Compound  Symmetry  Method  Result
Na3YBi2S6  C2/m  r²SCAN  nearest neighbours (Y–S) 2.76 Å; nearest neighbours (Bi–S) 2.82 Å; nearest neighbours (Na–S) 2.91 Å
Au8In2Ge  Immm, #71  r²SCAN  absorption of a small sphere in water (400 to 700 nm) 18 μm²/μm³; absorption of a small sphere in water (700 to 1350 nm) 2.7 μm²/μm³
Ba5PdAu2O  Cmc2_1, #36  r²SCAN  electrons per atom (filled shells, Ba 5p) 5.9; band centre from the Fermi level (filled shells, Ba 5p) -14.12 eV; electrons per atom (filled shells, Pd 4d) 9.7; band centre from the Fermi level (filled shells, Pd 4d) -2.85 eV; electrons per atom (filled shells, Au 5d) 9.9; band centre from the Fermi level (filled shells, Au 5d) -4.49 eV
Ni3Ir  Pnma  r²SCAN  mean Bader charge (Ni) 0.15 e; mean Bader charge (Ir) -0.45 e